formula	system	functional	remark	result
otherwise H-covered Ge(110)	reaction NH3(g) → NH2* + H* (dissociative adsorption) at two bonded surface atoms (bare Ge and bare Ge), 1.36 nm² cell	HSE06-D3(BJ)//r²SCAN+rVV10 with a ωB97M-V cluster correction	not checked against measurements	adsorption energy before reaction (negative if bound) -1.25 eV; reaction energy (from the separated reactants to the product) -1.25 eV
OH-terminated a-SiO2, 4.1 OH/nm²	etch step (*O)2SiF(OH) + HCl(g) → (*O)2SiClF + H2O(g) (HCl replacing OH), four-coordinate silicon site, initial bond distances 1.59 Å to fluorine and 1.59, 1.61 and 1.63 Å to oxygen, 1.45 nm² cell	ωB97M-V//r²SCAN+rVV10 with a CCSD(T) cluster correction	not checked against measurements; one patch of a glass that a learned potential made; one site of one small amorphous model; the reference surface relaxed to a lower form; the surface is metastable, as it has a lower form	adsorption energy before reaction (negative if bound) -0.30 eV; reaction energy (from the separated reactants to the separated products) 0.33 eV; reaction energy (from the separated reactants to the adsorbed products, before desorption) -0.19 eV; desorption energy of the gaseous product 0.52 eV
mono-H-terminated Si(100)-(2×1) (one H bonded to each dimer atom)	etch step H2O2(g) → H2O (near the surface, with no covalent bond to it) + O (on its neighbour Si and a further Si), with the surface's Si-Si parted (the first reaction of H2O2 near the Ge-Si back bond of (*Si)2(*SiH)GeH; Ge in place of the reacting Si atom), 1.18 nm^2 surface supercell	HSE06-D3(BJ)//r²SCAN+rVV10 with a ωB97M-V cluster correction	not checked against measurements	adsorption energy before reaction (negative if bound) -0.25 eV; reaction energy (from the separated reactants to the product) -5.06 eV
H-terminated Si(001)-(2×1) with one subsurface C atom directly below the reaction site	reaction PH3(g) + H* → PH2* + H2(g) (exchange with a surface group; the two bonds swap partners) at a surface Si atom, periodic surface cell, 2.36 nm²	r²SCAN+rVV10	not checked against measurements	adsorption energy before reaction (negative if bound) -0.20 eV; reaction energy (from the separated reactants to the separated products) -0.23 eV; reaction energy (from the separated reactants to the adsorbed products, before desorption) -0.26 eV; desorption energy of the gaseous product 0.02 eV
hydrogen-passivated Si0.5Ge0.5(100)-2×1 surface with a single H bonded to every dimer atom	etch step (*Ge)2(*SiH)Ge(OH) + H2O(g) → (*Ge)(*SiH)Ge(OH)2 + *GeH (H2O breaking the Ge-Ge back bond), supercell cross-section 1.22 nm²	r²SCAN+rVV10	not checked against measurements; one random arrangement of the alloy	adsorption energy before reaction (negative if bound) -0.49 eV; reaction energy (from the separated reactants to the product) 0.34 eV
beta-Si3N4 (0001) surface, 6.0 NH2/nm² + 6.0 NH/nm²	reaction N-H* + SiCl4 → N-SiCl3* + HCl (first ligand exchange), periodic surface cell, 1.50 nm²	HSE06-D3(BJ)//r²SCAN+rVV10	not checked against measurements	adsorption energy before reaction (negative if bound) -0.64 eV; reaction energy (from the separated reactants to the separated products) -0.50 eV; reaction energy (from the separated reactants to the adsorbed products, before desorption) -0.44 eV; desorption energy of the gaseous product -0.06 eV